Computed values

orthorhombic strontium bismuth tantalate (space group Cmc2_1), N-on-O substitution, on the 8b site with 1 Ta neighbours at a mean 1.89 Å, in the growth that favours it most, with chemical potentials relative to the elements of -1.03 eV for N and -2.25 eV for O by r2SCAN with HSE06 band edges (remark: an unsure finite-size correction; not checked against measurements) -> E_form at the VBM (q = +5) -6.16 eV
Si2CN4 (space group Aea2), Zr on C's site, with chemical potentials relative to the elements of -4.49 eV for Zr and 0 eV for C by r2SCAN with HSE06 band edges (remark: the host itself is unstable; the chemical potentials are unsure; not converged with the cell's size; not checked against measurements) -> E_form at the VBM (q = +2) 1.99 eV, E_form at the VBM (q = 0) 4.23 eV, ΔHf (EF = E_VBM + Eg/2) 4.23 eV